Q: What does GGA-PBEsol give for Al- and Mo-codoped o-HfO2 (Pca2₁), Al at 12.5% and Mo at 6.25% of the cation sublattice (zero stress, single Hf26Al4Mo2O64 SQS, single domain, axis 1 ∥ long axis, axis 3 ∥ P (fluorite reference)) (remark: not checked against measurements; uncertain, as one strain is very soft)?
A: The piezoelectric coefficient d33 is -2.9 pm/V, the piezoelectric coefficient d31 is -11.8 pm/V, the piezoelectric coefficient d32 is -2.4 pm/V, the piezoelectric coefficient d15 is -13.8 pm/V and the piezoelectric coefficient d24 is 8.1 pm/V.

Task: estimate the GGA-PBEsol result for wurtzite ZnS with 16.7% Cd on the cation sublattice (zero stress, one Zn40Cd8S48 special quasirandom structure (SQS), single-domain) (remark: not checked against measurements).
Answer: piezoelectric coefficient d33 2.8 pm/V, piezoelectric coefficient d31 -1.7 pm/V, piezoelectric coefficient d15 -4.6 pm/V and film piezoelectric modulus d33,f under substrate clamping, along c 1.65 pm/V

Task: estimate the GGA-PBEsol result for Y- and P-codoped o-Hf0.5Zr0.5O2 (Pca2₁), Y at 3.12% and P at 3.12% of the cation sublattice (zero stress, single Hf15Zr15YPO64 SQS, single domain, axis 1 ∥ long axis, axis 3 ∥ P (fluorite reference)) (remark: not checked against measurements).
Answer: piezoelectric coefficient d33 -1.6 pm/V, piezoelectric coefficient d31 -3.2 pm/V, piezoelectric coefficient d32 -2.5 pm/V, piezoelectric coefficient d15 -2.3 pm/V, piezoelectric coefficient d24 9.1 pm/V and film piezoelectric modulus d33,f under substrate clamping, along c -3.58 pm/V